DFT results

[r2SCAN ΔSCF on r2SCAN+rVV10 geometries] bare Ge(100) slab with p(2×2) dimer buckling, surface Ge atom (bonded to H and 3 Ge; 0.4 Å below the adsorbate-free surface's top heavy atom) beside the adsorbed product of the step N2H4 → NHNH2* + H* (N2H4 dissociates at a bond to H), 0.78 nm⁻² coverage (remark: a 3p hole stands in for the 3d one; the product may have lower forms): core-level Ge 3d5/2 binding energy (from the vacuum level of the adsorbate-free surface, calibrated to one measured line) = 33.61 eV, core-level Ge 3d5/2 binding-energy shift (relative to the substrate's own line) = -0.19 eV, initial-state part of the Ge 3d5/2 shift (relative to the substrate's own line) = -0.34 eV, final-state (screening) part of the Ge 3d5/2 shift (relative to the substrate's own line) = 0.15 eV